{"compound": "the reaction Co(acac)2* → Co(acac)* + acac* on Al/Co-terminated CoAl(110)", "system": "acac: acetylacetonate", "method": "r²SCAN+rVV10//rev-vdW-DF2", "remark": "this method puts whole depositions too far uphill; the energy of spin polarization is rev-vdW-DF2's; the program warned about an electronic state; may be bound too weakly, as this method favours another spin; the slab's lower magnetic state isn't used", "ΔE_r (each adsorbed species calculated separately) [eV]": 0.06}
{"compound": "protolytic elimination of HCl from NiCl₂ + CH₃SH to form Ni(CH₃S)Cl in the gas phase", "method": "collision-limit rate theory on CCSD(T)//ωB97X-D3(BJ)", "remark": "the same calculation in ωB97M-V missed its lab check on rates; no saddle was found, and the real rate may be far lower; a large T1 diagnostic", "log10 k_∞ at 100 °C (upper limit, k_∞ in cm³ molecule⁻¹ s⁻¹)": -14.0, "log10 k_∞ at 200 °C (upper limit, k_∞ in cm³ molecule⁻¹ s⁻¹)": -12.9, "log10 k_∞ at 300 °C (upper limit, k_∞ in cm³ molecule⁻¹ s⁻¹)": -12.2, "log10 k_∞ at 400 °C (upper limit, k_∞ in cm³ molecule⁻¹ s⁻¹)": -11.7}
{"compound": "hydrogenated amorphous silicon carbide (SiC:H) with 42% H (modelled as Si40C44H60)", "system": "reaction Si-H + CH3OH → Si-OCH3 + H2 of one molecule with one Si-H bond, at one 1.48 Å bond picked as typical, with the attacked Si bonded to 1 H and 3 C, and the leaving H to 1 Si", "method": "rev-vdW-DF2 on r²SCAN+rVV10 geometries", "remark": "not checked against measurements; the glass is a bond-switching model", "pre-reactive complex energy relative to the separated reactants (free molecule and empty glass) [eV]": 0.08}
{"compound": "wurtzite AlN", "space_group": "P63mc", "system": "O on N's site next to Ti on Al's site, charge 0, spin 1, about Cs symmetry, nucleus: Al with 4 N at 1.85 to 1.92 Å, 2.98 Å from the atom with the most spin, mean of 2 alike", "method": "HSE06", "²⁷Al quadrupolar coupling constant [MHz]": 1.95, "η": 0.17, "N↑ − N↓ in the atom's Voronoi cell [electrons]": 0.013, "site-projected net spin of s character (PAW sphere) [electrons]": 0.001, "integrated d spin density inside the atomic PAW sphere [electrons]": 0.003}